Simulation summary

α-cristobalite SiO2(101) with 4.9 single silanols per nm², band of the Zn-O stretch of OH bonded to Zn (mixed with the Zn-O stretch of O bonded to Si and Zn; one mode per cell) at the reacting site before the step Zn-O-H* + HfCl4 → Zn-O-HfCl3* + HCl (earlier: ZnMe2 binds at O-H and loses Me as CH4, then H2O replaces the grafted group's Me with OH, releasing CH4), 1.6 nm² cell; DFT-PBEsol (remark: not checked against measurements; less sure, as it couples to atoms that were held; rough, from few k-points); IR intensity per cell summed over both in-plane directions: 2.4 km/mol